Compound	Space group	System	Theory	Result
Dy1 O6 Pb1 Ra1 Ta1	P21/c, no. 14	temperature: 300	r²SCAN	lattice thermal conductivity in its best direction at 300 K by the Boltzmann equation in r2SCAN 1.54 W/(m K); mean lattice thermal conductivity with one isotope of each element at 300 K by the Boltzmann equation in r2SCAN 1.33 W/(m K); share of the heat-carrying phonons' scattering that is by four-phonon collisions at 300 K by the Boltzmann equation in r2SCAN 11.9 %; free path beyond which half of the heat is carried at 300 K by the Boltzmann equation in r2SCAN 10.9 nm; lattice thermal conductivity along a at 300 K by the Boltzmann equation in r2SCAN 1.44 W/(m K); lattice thermal conductivity along b at 300 K by the Boltzmann equation in r2SCAN 1.29 W/(m K)
Al1 F5 Sn1	P21/c, no. 14	-	r²SCAN	net magnetic moment 0.0 μB/atom